Computed values

HfO2 [Pca21], Sr on Hf's site next to Zr on Hf's site | r2SCAN | metastable transition level ε(-1/0) measured from the VBM: 0.33 eV | metastable transition level ε(-2/-1) measured from the VBM: 0.41 eV
wurtzite BeO, O vacancy defect | HSE06 | metastable transition level ε(-1/0) measured from the VBM: 8.57 eV | metastable transition level ε(-1/0) measured down from the CBM: 1.01 eV | metastable transition level ε(-2/-1) measured from the VBM: 8.25 eV | metastable transition level ε(-2/-1) measured down from the CBM: 1.33 eV | metastable transition level ε(-3/-2) measured from the VBM: 8.93 eV | metastable transition level ε(-3/-2) measured down from the CBM: 0.64 eV
beta-Ga2O3, Li interstitial defect next to C replacing O | r2SCAN | metastable transition level ε(+1/+2) measured from the VBM: 0.87 eV | metastable transition level ε(0/+1) measured from the VBM: 2.74 eV | metastable transition level ε(-1/0) measured from the VBM: 2.11 eV
monoclinic ZrO2 [P21/c, monoclinic], Y replacing Zr next to C replacing O | HSE06 (remark: C_O–Y_Zr(+5) may not be converged) | metastable transition level ε(+4/+5) measured from the VBM: 3.17 eV | metastable transition level ε(+4/+5) measured down from the CBM: 2.04 eV
α-quartz SiO2 [P3221], vacancy of O next to a vacancy of O | r2SCAN (remark: v_O–v_O(+2) may not be converged) | metastable transition level ε(+2/+3) measured from the VBM: 0.46 eV | metastable transition level ε(+1/+2) measured from the VBM: 2.64 eV
HfZrO4 [Pc], Si on Hf's site next to Sr on Hf's site, an ordered alloy | HSE06 (remark: the host may rearrange around Si_Hf–Sr_Hf(0)) | metastable transition level ε(-1/0) measured from the VBM: 1.94 eV | metastable transition level ε(-1/0) measured down from the CBM: 3.64 eV
rutile SnO2, N replacing O next to Ga replacing Sn | r2SCAN | metastable transition level ε(+1/+2) measured from the VBM: 0.75 eV | metastable transition level ε(0/+1) measured from the VBM: 0.80 eV | metastable transition level ε(-1/0) measured from the VBM: 0.31 eV
α-Al2O3 [R-3c], F on O's site next to La on Al's site | r2SCAN | metastable transition level ε(0/+1) measured from the VBM: 6.42 eV | metastable transition level ε(-1/0) measured from the VBM: 5.91 eV
hexagonal La2O3 [P-3m1, trigonal], N replacing O next to N replacing O | HSE06 (remark: the host may rearrange around N_O–N_O(+8); N_O–N_O(+8) may not be converged; a level of N_O–N_O may be missing) | metastable transition level ε(+7/+8) measured from the VBM: 1.24 eV | metastable transition level ε(+7/+8) measured down from the CBM: 4.07 eV
hexagonal GaN, Ga vacancy defect next to Cd replacing Ga | HSE06 (remark: Cd_Ga–v_Ga(0) can rearrange into a lower defect; the host may rearrange around Cd_Ga–v_Ga(0); Cd_Ga–v_Ga can rearrange into a lower defect) | metastable transition level ε(-1/0) measured from the VBM: 1.72 eV | metastable transition level ε(-1/0) measured down from the CBM: 1.48 eV
HfSiO4 [I41/amd], Si on Hf's site next to interstitial H | HSE06 (remark: some electrons of Si_Hf–H_i(-3) may be the host's own) | metastable transition level ε(-3/-2) measured from the VBM: 6.31 eV | metastable transition level ε(-3/-2) measured down from the CBM: 0.93 eV
zinc-blende CdTe [F-43m], P on Te's site next to a vacancy of Cd | r2SCAN (remark: the host may rearrange around P_Te–v_Cd(0); the host may rearrange around P_Te–v_Cd(-1); P_Te–v_Cd can rearrange into a lower defect) | metastable transition level ε(-1/0) measured from the VBM: 0.21 eV